At the r2SCAN+rVV10 level, SrP2S6 (C2/c, No. 15) shows a P 3p electron count per atom (filled states) of 2.8, a S 3p electron count per atom (filled states) of 4.6 and a centre of gravity of the occupied S 3p states with respect to the top of the valence band of -2.56 eV.

According to r²SCAN, CmZnAsO (P4/nmm) has an As 4s electron count per atom (filled states) of 1.7, a centre of gravity of the occupied As 4s states with respect to the top of the valence band of -10.83 eV, an As 4p electron count per atom (filled states) of 4.4, a centre of gravity of the occupied As 4p states with respect to the top of the valence band of -2.70 eV, an O 2p electron count per atom (filled states) of 4.8 and a centre of gravity of the occupied O 2p states with respect to the top of the valence band of -4.33 eV.

At the r2SCAN+rVV10 level, Ba2YGeS5 (Cmc21) shows a S 3p electron count per atom (filled states) of 5.0 and an E_F-referenced center of mass of the occupied S 3p partial DOS of -3.42 eV.

According to r²SCAN, Ta6C3N (R3, No. 146) has a Ta 5d electron count per atom (filled states) of 3.6, an E_F-referenced center of mass of the occupied Ta 5d partial DOS of -3.29 eV, a C 2p electron count per atom (filled states) of 3.3, an E_F-referenced center of mass of the occupied C 2p partial DOS of -4.81 eV, a N 2p electron count per atom (filled states) of 4.1 and an E_F-referenced center of mass of the occupied N 2p partial DOS of -6.37 eV.